formula, symmetry, system, theory, remark, result
trigonal BaSrCd₄As₄, "P-3m1, No. 164", "SL with (m, n) = (2, 2)", r²SCAN, -, formation enthalpy -0.79 eV per atom
Ni2In-type MnNiSi, -, -, LDA, -, density of states within about 0.4 eV of the Fermi energy 0.809 states/eV per atom; near-E_F spin polarization -24.40 %; largest local spin magnetic moment μ_spin 1.899 μ_B
trigonal BaSrPt₂AsP, "P3m1, No. 156", "SL with (m, n) = (1, 1)", PBE, -, mean atomic volume 24.8 Å³ per atom
trigonal InGa₂AsSb₂, "P3m1, No. 156", -, PBE, doubtful: it includes the strain energy of another functional's geometry, formation enthalpy -0.19 eV per atom
Cd2ZnSe2Te, Imm2, -, PBEsol, -, directionally averaged hole effective mass (harmonic mean) 0.111 m_0
GeBi₂SeTe₃, -, "nanosheet, two monolayers stacked with a 180° twist, tellurium above selenium", LAK, "doubtful: the k-points may have missed a band edge, or a crossing of bands", VBM depth below vacuum 4.08 eV
zinc-blende aluminum phosphide, -, -, PBE, -, effective mass of electrons 0.33 m_0
AuInSe₂, -, nanosheet, HSE06, -, computed energy band gap 0.00 eV
rhombohedral PbSiSn₂, "R3m, No. 160", -, PBE+D3(BJ), -, density of states within about 0.4 eV of the Fermi energy 0.186 states/eV per atom
Bi₂Se₂Te, -, "nanosheet, two monolayers in the same orientation, selenium above selenium", PBE+D3(BJ), -, electron affinity (EA) 4.72 eV
tetragonal Cd₄S₂TeSe, "P-4m2, No. 115", "SL with (m, n) = (1, 1)", PBEsol, -, c44 20.63 GPa
trigonal IrNiCu₂, "P3m1, No. 156", -, PBE, -, density of states within about 0.4 eV of the Fermi energy 0.993 states/eV per atom; near-E_F spin polarization -18.28 %; largest local spin magnetic moment μ_spin 0.531 μ_B
Mn3Fe3SnGe, P-6m2, 1 + 1 superlattice, PBEsol, -, mean atomic volume 12.3 Å³ per atom
monoclinic Rb₂Li₂SeS, "P2₁/m, No. 11", "SL with (m, n) = (4, 4)", r²SCAN, -, effective mass of electrons 0.32 m_0
tetragonal Ni₄GaGeAl₂, "P4/mmm, No. 123", "SL with (m, n) = (1, 1)", PBE, -, mean atomic volume 12.3 Å³ per atom
tetragonal AgIr, "P4/mmm, No. 123", "SL with (m, n) = (3, 3)", PBE, -, mean atomic volume 16.0 Å³ per atom